Simulation summary

## O elimination from cyclo[CH(O)CHCHCHCHCH]* to give C6H6* and O* on the (211) facet of Rh
harmonic transition-state theory on r2SCAN+rVV10//rev-vdW-DF2 results
remark: the same calculation in rev-vdW-DF2 missed its lab check on barriers; the slab's lower magnetic state isn't used
log10 of the forward rate constant in s⁻¹ at 200 °C: 6.4
log10 of the forward rate constant in s⁻¹ at 300 °C: 7.6
log10 of the forward rate constant in s⁻¹ at 400 °C: 8.5
log10 k_b (s⁻¹ per site, unit coverages) at 300 °C: -3.5

## reaction Ta(CH3)3Cl* + AlH(CH3)2Cl* → TaH(CH3)3Cl* + Al(CH3)2Cl* on the Al-terminated Al3Ta(110) surface
harmonic transition-state theory on optB88-vdW//rev-vdW-DF2 results
remark: the same calculation in rev-vdW-DF2 missed its lab check on barriers
log10(k_f/s⁻¹) at 200 °C, per site at unit coverages: 1.0
log10(k_f/s⁻¹) at 300 °C, per site at unit coverages: 2.8
log10(k_f/s⁻¹) at 400 °C, per site at unit coverages: 4.1
log10 k_b (s⁻¹ per site, unit coverages) at 300 °C: 4.5

## step in which adsorbed CH3OH and adsorbed Br react to give adsorbed CH3O and adsorbed HBr on Mo(111)
harmonic transition-state theory on rev-vdW-DF2 results
remark: this method missed its lab check on barriers
log10(k_f/s⁻¹) at 200 °C, per site at unit coverages: -1.0
log10(k_f/s⁻¹) at 300 °C, per site at unit coverages: 1.6
log10(k_f/s⁻¹) at 400 °C, per site at unit coverages: 3.4
log10 k_b (s⁻¹ per site, unit coverages) at 300 °C: 12.6

## reaction NiCl* → Ni* + Cl* on Al/Ni-terminated NiAl(110) precovered with 7.5 AlCl per nm², 0.94 nm² cell
harmonic transition-state theory on rev-vdW-DF2 results
remark: this method missed its lab check on clean surfaces' barriers; the layer rearranges into a higher form than its reference, and a lower one may exist; the barrier may be far too high, as the top wasn't joined to the reactant; no saddle, as the path falls straight to the products
log10 of the forward rate constant in s⁻¹ at 200 °C: 4.4
log10 of the forward rate constant in s⁻¹ at 300 °C: 5.7
log10 of the forward rate constant in s⁻¹ at 400 °C: 6.7

## the reaction CH3N(CH)CH2CN(CH2)CH3* → CH3N(CH)CH2CN(CH)CH3* + H* on Co(0001)
harmonic transition-state theory on optB88-vdW//rev-vdW-DF2 results
remark: the same calculation in rev-vdW-DF2 missed its lab check on barriers; the program warned about an electronic state
log10 of the forward rate constant in s⁻¹ at 200 °C: 9.5
log10 of the forward rate constant in s⁻¹ at 300 °C: 10.1
log10 of the forward rate constant in s⁻¹ at 400 °C: 10.6
log10 k_b (s⁻¹ per site, unit coverages) at 300 °C: 7.8

## bond scission of adsorbed CH2CO that gives CHCO* and H* on ruthenium (10-11)
harmonic transition-state theory on rev-vdW-DF2 results
remark: this method missed its lab check on barriers
log10 of the forward rate constant in s⁻¹ at 200 °C: 9.1
log10 of the forward rate constant in s⁻¹ at 300 °C: 9.8
log10 of the forward rate constant in s⁻¹ at 400 °C: 10.3
log10 k_b (s⁻¹ per site, unit coverages) at 300 °C: 6.2
log10 of the reactive sticking coefficient at 300 °C: 0.0

## elementary step SiH3Br* → SiH3* + Br* on Si-terminated MoSi2(10-11) (hexagonal phase)
harmonic transition-state theory on rev-vdW-DF2 results
remark: this method missed its lab check on barriers; the saddle is mainly another motion than the bond's breaking; further bonds break past the saddle
log10 of the forward rate constant in s⁻¹ at 200 °C: 9.8
log10 of the forward rate constant in s⁻¹ at 300 °C: 10.1
log10 of the forward rate constant in s⁻¹ at 400 °C: 10.4
log10 of the reactive sticking coefficient at 300 °C: -2.0

## reaction AlCpI* → Al(Cp)* + I* on Al-terminated γ-TiAl(110)
harmonic transition-state theory on r2SCAN+rVV10//rev-vdW-DF2 results
remark: the same calculation in rev-vdW-DF2 missed its lab check on barriers; the slab's lower magnetic state isn't used
log10 of the forward rate constant in s⁻¹ at 200 °C: 11.4
log10 of the forward rate constant in s⁻¹ at 300 °C: 11.6
log10 of the forward rate constant in s⁻¹ at 400 °C: 11.7
log10 k_b (s⁻¹ per site, unit coverages) at 300 °C: 11.6

## the reaction Ir(cyclo[CCHCHCHCH])* → Ir* + cyclo[CCHCHCHCH]* on Ir(111)
harmonic transition-state theory on RPBE//rev-vdW-DF2 results
log10 of the forward rate constant in s⁻¹ at 200 °C: 4.5
log10 of the forward rate constant in s⁻¹ at 300 °C: 6.0
log10 of the forward rate constant in s⁻¹ at 400 °C: 7.1
log10 k_b (s⁻¹ per site, unit coverages) at 300 °C: 10.8

## reaction Cu(hfac)(cod)* + H* → Cu(cod)* + Hhfac* on Al-terminated θ-CuAl2(001), Hhfac: hexafluoroacetylacetone (enol), cod: 1,5-cyclooctadiene, hfac: hexafluoroacetylacetonate
harmonic transition-state theory on optB88-vdW//rev-vdW-DF2 results
remark: the same calculation in rev-vdW-DF2 missed its lab check on barriers; a bond is so stretched that an adsorbate may be little more than its pieces; the barrier may be far too high, as the path may not begin at the reactant's lowest pose; only an estimate, as no saddle converged
log10(k_f/s⁻¹) at 200 °C, per site at unit coverages: 2.7
log10(k_f/s⁻¹) at 300 °C, per site at unit coverages: 4.4
log10(k_f/s⁻¹) at 400 °C, per site at unit coverages: 5.6

## cyclo[CH(SiH2)CHCHCHCH](a) → Cp(a) + SiH2(a) step on a TaSi2(10-12) slab with Si termination
harmonic transition-state theory on RPBE//rev-vdW-DF2 results
log10 of the forward rate constant in s⁻¹ at 200 °C: 4.2
log10 of the forward rate constant in s⁻¹ at 300 °C: 6.0
log10 of the forward rate constant in s⁻¹ at 400 °C: 7.2
log10 k_b (s⁻¹ per site, unit coverages) at 300 °C: 5.3

## reaction Hf(N(CH3)2)2(NH)* → Hf(HN(CH3)2)(N(CH3)2)N* on Hf/N-terminated HfN(100)
harmonic transition-state theory on RPBE//rev-vdW-DF2 results
remark: the program warned about an electronic state
log10 of the forward rate constant in s⁻¹ at 200 °C: 0.3
log10 of the forward rate constant in s⁻¹ at 300 °C: 2.7
log10 of the forward rate constant in s⁻¹ at 400 °C: 4.3
log10 k_b(300 °C) in s⁻¹, backward reaction: 8.0

## SiCl3OH* → SiCl3* + OH* on Si-terminated tetragonal WSi2(112)
harmonic transition-state theory on optB88-vdW//rev-vdW-DF2 results
remark: the same calculation in rev-vdW-DF2 missed its lab check on barriers; the saddle is mainly another motion than the bond's breaking
log10 of the forward rate constant in s⁻¹ at 200 °C: 5.4
log10 of the forward rate constant in s⁻¹ at 300 °C: 6.6
log10 of the forward rate constant in s⁻¹ at 400 °C: 7.4
log10 k_b (s⁻¹ per site, unit coverages) at 300 °C: -3.1
log10 of the reactive sticking coefficient at 300 °C: -5.2

## reaction Cu(dmap)* → Cu(CH3N(CH3)CH2C(CH3)O)* + H* on Cu(111), dmap: 1-dimethylamino-2-propoxide
harmonic transition-state theory on RPBE//rev-vdW-DF2 results
remark: the barrier may be too low, as DFT didn't follow the whole path
log10 of the forward rate constant in s⁻¹ at 200 °C: 3.6
log10 of the forward rate constant in s⁻¹ at 300 °C: 5.4
log10 of the forward rate constant in s⁻¹ at 400 °C: 6.7
log10 k_b (s⁻¹ per site, unit coverages) at 300 °C: 2.5

## dissociation of Mo(NH)(OH)* into Mo(NH)* and OH* on Mo/N-terminated β-Mo2N(001)
harmonic transition-state theory on rev-vdW-DF2 results
remark: this method missed its lab check on barriers; the program warned about an electronic state
log10 of the forward rate constant in s⁻¹ at 200 °C: -2.6
log10 of the forward rate constant in s⁻¹ at 300 °C: 0.2
log10 of the forward rate constant in s⁻¹ at 400 °C: 2.1
log10 k_b (s⁻¹ per site, unit coverages) at 300 °C: 11.4

## the reaction CH2OH* → HCHO* + H* on Ni-terminated δ-Ni2Si(100) (axes b < a < c)
harmonic transition-state theory on RPBE//rev-vdW-DF2 results
log10 of the forward rate constant in s⁻¹ at 200 °C: 6.9
log10 of the forward rate constant in s⁻¹ at 300 °C: 8.0
log10 of the forward rate constant in s⁻¹ at 400 °C: 8.8
log10 k_b (s⁻¹ per site, unit coverages) at 300 °C: 6.1

## AlClI2* → AlClI* + I* on the Al-terminated Al3Ti(110) surface
harmonic transition-state theory on r2SCAN+rVV10//rev-vdW-DF2 results
remark: the same calculation in rev-vdW-DF2 missed its lab check on barriers
log10 of the forward rate constant in s⁻¹ at 200 °C: 11.8
log10 of the forward rate constant in s⁻¹ at 300 °C: 11.9
log10 of the forward rate constant in s⁻¹ at 400 °C: 12.0
log10 k_b (s⁻¹ per site, unit coverages) at 300 °C: 11.6
log10 of the reactive sticking coefficient at 300 °C: 0.0

## dissociation of adsorbed SiCl2N(CH3)2 into adsorbed N(CH3)2 and adsorbed SiCl2 on the Ru/Si-terminated (110) surface of CsCl-type RuSi
harmonic transition-state theory on RPBE//rev-vdW-DF2 results
log10 of the forward rate constant in s⁻¹ at 200 °C: 5.2
log10 of the forward rate constant in s⁻¹ at 300 °C: 6.7
log10 of the forward rate constant in s⁻¹ at 400 °C: 7.8
log10 k_b (s⁻¹ per site, unit coverages) at 300 °C: 10.6

## reaction between surface-bound PtCl2(CO)2 and SiI3 yielding PtCl(CO)2 and SiClI3 adsorbates on the Si-terminated (011) face of PtSi (axes chosen so that b < a < c)
harmonic transition-state theory on rev-vdW-DF2 results
remark: this method missed its lab check on barriers; a pose with a barely broken bond is lower; the path may rise further; only an estimate, as no saddle converged
log10(k_f/s⁻¹) at 200 °C, per site at unit coverages: 9.4
log10(k_f/s⁻¹) at 300 °C, per site at unit coverages: 10.0
log10(k_f/s⁻¹) at 400 °C, per site at unit coverages: 10.5

## the reaction NH3* + F* → NH2* + HF* on Si-terminated C54-TiSi2(111)
harmonic transition-state theory on r2SCAN+rVV10//rev-vdW-DF2 results
remark: the same calculation in rev-vdW-DF2 missed its lab check on barriers
log10(k_f/s⁻¹) at 200 °C, per site at unit coverages: 1.9
log10(k_f/s⁻¹) at 300 °C, per site at unit coverages: 3.7
log10(k_f/s⁻¹) at 400 °C, per site at unit coverages: 5.0
log10 k_b (s⁻¹ per site, unit coverages) at 300 °C: 9.8

## reaction tmeda* → CH3N(CH3)CH2CHN(CH3)CH3* + H* on Ni(111), tmeda: tetramethylethylenediamine
harmonic transition-state theory on rev-vdW-DF2 results
remark: this method missed its lab check on barriers
log10 of the forward rate constant in s⁻¹ at 200 °C: 9.8
log10 of the forward rate constant in s⁻¹ at 300 °C: 10.6
log10 of the forward rate constant in s⁻¹ at 400 °C: 11.2
log10 k_b (s⁻¹ per site, unit coverages) at 300 °C: 7.6
log10 of the reactive sticking coefficient at 300 °C: 0.0

## AlF* + H* -> Al* + HF* on RhAl(110) (Al/Rh termination)
harmonic transition-state theory on RPBE//rev-vdW-DF2 results
remark: no saddle was found on the path
log10(k_f/s⁻¹) at 200 °C, per site at unit coverages: -12.5
log10(k_f/s⁻¹) at 300 °C, per site at unit coverages: -7.7
log10(k_f/s⁻¹) at 400 °C, per site at unit coverages: -4.3

## the reaction CHNH* → CH* + NH* on Si-terminated NbSi2(10-12)
harmonic transition-state theory on r2SCAN+rVV10//rev-vdW-DF2 results
remark: the same calculation in rev-vdW-DF2 missed its lab check on barriers
log10 of the forward rate constant in s⁻¹ at 200 °C: 7.1
log10 of the forward rate constant in s⁻¹ at 300 °C: 8.2
log10 of the forward rate constant in s⁻¹ at 400 °C: 9.0

## AlClI2* dissociation to AlI2* + Cl* on the CoAl(110) surface exposing both Al and Co
harmonic transition-state theory on r2SCAN+rVV10//rev-vdW-DF2 results
remark: the same calculation in rev-vdW-DF2 missed its lab check on barriers; an adsorbate has partly split; the slab's lower magnetic state isn't used
log10 of the forward rate constant in s⁻¹ at 200 °C: 1.0
log10 of the forward rate constant in s⁻¹ at 300 °C: 3.1
log10 of the forward rate constant in s⁻¹ at 400 °C: 4.5